Task: estimate the r2SCAN+D4 result for Zn₂Te₃I₄ in P3̄m1.
Answer: average volume per atom 33 Å³ per atom

Q: What does r²SCAN give for RbTaVO₅F in Cc (NM calculation)?
A: The average volume per atom is 15 Å³ per atom.

Q: What does r²SCAN give for Li2CuAs in F-43m?
A: The average volume per atom is 13 Å³ per atom.

Task: estimate the r2SCANh result for BaNbO₂N in Pmc2₁.
Answer: average volume per atom 14 Å³ per atom